Calculated properties

orthorhombic MoV₂O₈ in Cmm2 (-2.25% uniaxial strain along [010]) was studied in DFT (r2SCAN), where its lowest optical-branch frequency at the BZ center (negative for an imaginary mode) equals -185.9 cm-1, its ε_∞ (isotropic average) equals 5.432 and its mean long-wavelength refractive index equals 2.331. Within DFT (PBEsol), rhombohedral AlFe₄VSi₂ in R3̄m (-1.5% biaxial strain in the (10-10) plane) is found to have a lowest optical-branch frequency at the BZ center (negative for an imaginary mode) of 197.3 cm-1. Within MACE-MPA-0 (machine-learned potential), orthorhombic ordered In₀.₆Al₀.₄P₀.₄As₀.₆ in Imm2 (+1.5% shear strain between [100] and [001]) is found to have a lowest optical-branch frequency at the BZ center (negative for an imaginary mode) of 50.40 cm-1. Within DFT (PBEsol), trigonal ordered GaP₀.₅As₀.₃₇₅Sb₀.₁₂₅ in P3m1 (on the lattice of In8P4As3Sb) is found to have a lowest optical-branch frequency at the BZ center (negative for an imaginary mode) of 29.42 cm-1.